{"compound": "Eu3NpO7", "space_group": "P-1, No. 2", "system": "151Eu Mössbauer spectrum", "method": "r2SCAN", "⟨δ⟩ relative to EuF3 [mm/s]": -3.2}